First-principles data

Crystal & Symmetry & System & Theory & Result \\
\hline
BeHgS2 & I-42d & - & DFT (r2SCAN) & unit-cell edge length a 5.482 Å; lattice parameter c 10.23 Å; calculated density 5.915 g/cm³; nearest-neighbor distance averaged over all atoms 2.232 Å \\
ZnAgPd$_{2}$ & P4/mmm & - & DFT (r2SCAN) & unit-cell edge length a 2.949 Å; lattice parameter c 6.890 Å; calculated density 10.70 g/cm³; nearest-neighbor distance averaged over all atoms 2.649 Å \\
ZnPb$_{2}$O$_{2}$Br$_{2}$ & C2/m & - & r2SCAN+rVV10 & unit-cell edge length a 11.60 Å; cell length b 3.871 Å; lattice parameter c 7.792 Å; calculated density 7.505 g/cm³; nearest-neighbor distance averaged over all atoms 2.289 Å; cell angle beta (conventional cell) 121.8 ° \\
In$_{2}$Al$_{5}$As$_{4}$Bi$_{3}$ & R3m & uniaxial strain ∥ [1-100]: -1.6% & DFT (r2SCAN) & unit-cell edge length a 4.252 Å; lattice parameter c 74.40 Å; calculated density 5.464 g/cm³; nearest-neighbor distance averaged over all atoms 2.560 Å; shortest Al–neighbor distance in the first coordination shell 2.461 Å; maximum distance from Al to its first-shell neighbors 2.731 Å \\